Computed values

Compound; Space group; lab value; Method; Remark; net magnetization [Bohr magnetons per atom]
Pb2InI5; I4/mcm; -; r²SCAN+rVV10; -; 0.00
LiAlTe2; P-4m2; -; r²SCAN+rVV10; -; 0.00
α-MnAs; P63/mmc; saturation moment per atom 1.7 μB (NiAs type, 0 K); DFT-r2SCAN; -; 1.83
KNaRu3As3; P4mm; -; r²SCAN+rVV10; -; 0.00
Cu3PSe2S2; Pmn21; -; r²SCAN+rVV10; -; 0.00
Cs2PdP2; Cmcm; -; r²SCAN+rVV10; -; 0.00
Ba2Mo3ReP4; P42/mcm; -; DFT-PBE; -; 0.00
ScOsP; P-62m; -; DFT-r2SCAN; -; 0.00
HfSiTe; P4/nmm; -; r²SCAN+rVV10; -; 0.00
MoNi2P3; P-3m1; -; DFT-r2SCAN; -; 0.00
La2GeI2; P-3m1; -; r²SCAN+rVV10; -; 0.00
Rb2ScInO4; P-3m1; -; DFT-r2SCAN; -; 0.00
Na3Dy5Cl18; P3; -; DFT-r2SCAN; 4f moments left out; 0.00
SmNiGe; Pnma; -; DFT-PBEsol; 4f moments left out; 0.00
CsNaPd4P4; Pmc21; -; DFT-r2SCAN; -; 0.00
C15 ThMg2; -; -; DFT-PBE; -; 0.00